DFT results

DFT (PBEsol) predicts that P at the Σ3 (112)[1-10] symmetric tilt grain boundary of bcc W (A = 0.74 nm² per solute) (remark: only its sign in r2SCAN was checked against measurements) has a change in ideal work of separation per segregant atom, Rice-Wang thermodynamic model, segregant at its most favourable site on either fracture surface (negative if embrittling) of -2.83 eV. DFT (PBEsol) predicts that platinum at the Σ5 (310)[001] symmetric tilt grain boundary in fcc copper (A = 0.81 nm² per solute) (remark: only its sign in r2SCAN was checked against measurements) has an effect of solute on work of separation, per solute atom, Rice-Wang (positive = cohesion-enhancing, negative = embrittling), without solute rearrangement to other surface sites of 0.54 eV. DFT (PBEsol) gives substitutional Cl on a Si site at the C54 TiSi2(001)/N-terminated TiN(111) coincidence interface (1 solute atom/1.38 nm², supercell matching 7:19 surface cells, rotation θ = 4.2°, ε(TiN) = -3.1%, -3.6%, with a < b < c) (remark: the same calculation in r2SCAN missed its lab check; an idealized interface, with no sites tried inside the TiN; may depend strongly on the coverage; the conductor would break within itself first; the fracture surfaces are metastable) a change in ideal work of separation per segregant atom, Rice-Wang thermodynamic model, segregant on the TiSi2 fracture surface (negative if embrittling) of -2.54 eV. DFT (PBEsol) predicts that Ti_Ni at the (111) twin boundary of MnP-type NiSi (A = 1.14 nm² per solute) (remark: not checked against measurements; may depend strongly on the coverage; the cut leaves faces that lie above the crystal's plain ones) has a change in ideal work of separation per segregant atom, Rice-Wang thermodynamic model, segregant at its most favourable site on either fracture surface (negative if embrittling) of -0.25 eV. RPBE predicts that Cr at the Σ13 (510)[001] symmetric tilt grain boundary in bcc Mo (one solute atom per 0.76 nm²) (remark: only its sign in r2SCAN was checked against measurements) has a change in ideal work of separation per segregant atom, Rice-Wang thermodynamic model, segregant at its most favourable site on either fracture surface (negative if embrittling) of -0.08 eV. DFT (PBEsol) predicts that S in place of Cu at the θ-CuAl2(001) (Al-terminated)/TiN(001) coincidence interface (1 solute per 0.72 nm², 1:4 surface unit cell match, twist angle 0°, TiN strain 0.3% and 0.3%) (remark: the same calculation in r2SCAN missed its lab check; an idealized interface, with no sites tried inside the TiN) has a change in ideal work of separation per segregant atom, Rice-Wang thermodynamic model, segregant on the TiN fracture surface (negative if embrittling) of 0.17 eV. r2SCAN meta-GGA gives tantalum at the coincidence-lattice interface of iridium (111) with the (0001) face of β-phase Si3N4 (1 solute per 1.60 nm², 25:3 surface unit cell match, twist angle 30°, Si3N4 strain 3.2% and 3.2%) (remark: this method missed its lab check; an idealized interface, with no sites tried inside the Si3N4; the fracture surfaces are metastable; includes a transfer of charge that parted faces wouldn't have) a change in ideal work of separation per segregant atom, Rice-Wang thermodynamic model, segregant on the Si3N4 fracture surface (negative if embrittling) of 3.41 eV and a solute effect on work of separation, ΔW_sep per unit area, solute on the Si3N4 cleavage surface of 0.34 J m-2. r2SCAN+rVV10 gives Sb_Si at the coincidence interface of Pnma NiSi(010) with a graphene bilayer (solute density one per 1.13 nm², 4:21 coincidence cell, 12.6° rotation, graphene strained by 2.4% and 1%) (remark: the same calculation in r2SCAN missed its lab check; an idealized interface, with no sites tried inside the graphene) a change in ideal work of separation per segregant atom, Rice-Wang thermodynamic model, segregant on the NiSi fracture surface (negative if embrittling) of -0.15 eV and a solute effect on work of separation, ΔW_sep per unit area, solute on the NiSi cleavage surface of -0.02 J m-2. r2SCAN meta-GGA gives Zn substituting for Ir at the Σ3 (111)[1-10] symmetric tilt grain boundary in CsCl-type IrAl (one solute atom per 0.62 nm²) (remark: not checked against measurements; the fracture surfaces are metastable; the host has moments that may be an artifact) a change in ideal work of separation per segregant atom, Rice-Wang thermodynamic model, segregant at its most favourable site on either fracture surface (negative if embrittling) of -1.75 eV, a change in work of separation per unit area (solute at its most stable site on either fracture surface) of -0.45 J m-2 and a free-surface segregation energy ΔE_seg^FS in IrAl, relative to the solute on a substitutional bulk site, for the most stable site on either fracture surface (negative = segregation favored) of -2.96 eV. RPBE predicts that P substituting for Si at the coincidence interface of tetragonal MoSi2(110) with O-terminated α-quartz SiO2(0001) (one solute atom per 1.59 nm², matched at 9:7 surface cells, rotated by 19°, SiO2 strained by 4.4% and 4%) (remark: the same calculation in r2SCAN missed its lab check; an idealized interface, with no sites tried inside the SiO2; the partner has distorted; the conductor would break within itself first; the fracture surfaces are metastable; the bare oxygen-rich face may have a lower form) has a change in ideal work of separation per segregant atom, Rice-Wang thermodynamic model, segregant on the MoSi2 fracture surface (negative if embrittling) of -1.10 eV. DFT (PBEsol) predicts that Mg at the hcp Ru Σ13 (31-40)[0001] symmetric tilt boundary (A = 0.83 nm² per solute) (remark: only its sign in r2SCAN was checked against measurements) has a change in ideal work of separation per segregant atom, Rice-Wang thermodynamic model, segregant at its most favourable site on either fracture surface (negative if embrittling) of -1.19 eV. r2SCAN meta-GGA gives P-for-Al substitution at the coincidence-site-lattice interface of IrAl(110) with O-terminated α-quartz SiO2(0001) (1 solute per 1.27 nm², 10:6 surface unit cell match, twist angle 0°, SiO2 strain 1.4% and -0.6%) (remark: this method missed its lab check; an idealized interface, with no sites tried inside the SiO2; the partner has distorted; the host has moments that may be an artifact; the conductor would break within itself first; the fracture surfaces are metastable; the bare oxygen-rich face may have a lower form) a change in ideal work of separation per segregant atom, Rice-Wang thermodynamic model, segregant on the IrAl fracture surface (negative if embrittling) of -1.70 eV and a solute effect on work of separation, ΔW_sep per unit area, solute on the IrAl cleavage surface of -0.21 J m-2. DFT (PBEsol) predicts that interstitial F at the Σ9 (221)[1-10] symmetric tilt grain boundary in fluorite CoSi2 (one solute atom per 1.27 nm²) (remark: not checked against measurements; the two sides sheared, so it depends on the coverage; the fracture surfaces are metastable) has an effect of solute on work of separation, per solute atom, Rice-Wang (positive = cohesion-enhancing, negative = embrittling), without solute rearrangement to other surface sites of -3.02 eV. DFT (PBEsol) predicts that Ti substituting for Si at the coincidence interface of tetragonal WSi2(110) with Si-terminated 3C-SiC(111) (one solute atom per 0.71 nm², matched at 4:9 surface cells, rotated by 0.2°, SiC strained by -1.7% and -2.5%) (remark: the same calculation in r2SCAN missed its lab check; an idealized interface, with no sites tried inside the SiC; includes a transfer of charge that parted faces wouldn't have) has a change in ideal work of separation per segregant atom, Rice-Wang thermodynamic model, segregant on the SiC fracture surface (negative if embrittling) of 2.06 eV. r2SCAN meta-GGA predicts that Ru at the coherent interface of Rh(111) with Ru(0001) (one impurity atom per 0.75 nm², near-coincidence match of 1:1 surface cells, in-plane rotation 0°, misfit accommodated by straining the ruthenium -0.6% and -0.6%) (remark: this method missed its lab check; an idealized interface, with no sites tried inside the Ru; the host has moments that may be an artifact; the conductor would break within itself first) has an effect of solute on work of separation, per solute atom, Rice-Wang (positive = cohesion-enhancing, negative = embrittling), Ru-side fracture surface carrying the solute of 1.33 eV and a Δ(2γ_int), solute on the Ru fracture surface of 0.28 J m-2. r2SCAN meta-GGA gives interstitial O at the (112)[1-10] symmetric tilt grain boundary in C11b WSi2 (one solute atom per 0.82 nm²) (remark: not checked against measurements) an effect of solute on work of separation, per solute atom, Rice-Wang (positive = cohesion-enhancing, negative = embrittling), without solute rearrangement to other surface sites of -1.86 eV, a change in ideal work of separation per area, solute remaining where cleavage leaves it of -0.36 J m-2 and a bulk-to-free-surface segregation energy of an interstitial solute in WSi2, solute left as cleaved (negative ⇒ segregation favoured) of -3.90 eV.